DFT results

trigonal ZnPb2F6 [P-3m1] | PBE0 | theoretical VBM–CBM gap 6.32 eV
monoclinic Fe2Th2Si2C [C2/m] | r2SCAN meta-GGA | enthalpy of formation -0.53 eV/atom
orthorhombic AuCl [Cmme] | r2SCAN+D4, harmonic | lowest zone-centre optical mode frequency calculated with r2SCAN (negative if imaginary) 64 1/cm | highest optical phonon frequency at the Gamma point calculated with r2SCAN without LO/TO splitting 321 1/cm | r2SCAN frequency of the softest cell-doubling mode (imaginary shown as negative) 21 1/cm | max. imag. phonon freq. (r2SCAN, listed as negative, 0 if none) 0 1/cm | maximum phonon wavenumber at the r2SCAN level 335 1/cm | ⟨ω_ph⟩ (r2SCAN) 136 1/cm
ErOBr [R-3m] | DFT (PBE) (remark: 4f levels left out) | theoretical E_g^dir 4.02 eV